DFT results

Formula; Case; Theory; Remark; Core-level Co 2p3/2 binding-energy shift (relative to the substrate's own line) [eV]
bare Co(0001) slab; "surface Co atom (bonded to 9 Co, and to Mo of the adsorbate; level with the adsorbate-free surface's top heavy atom) beside reacted Mo(CO)6 (split into C5MoO5 (on Co) and CO (on Co)), coverage 1.19 × 10¹⁴ cm⁻²"; RPBE ΔSCF on r2SCAN+rVV10 geometries; "its lab check passed, but had no case like this; other products may be lower; about the mean of a spin-split line"; -0.10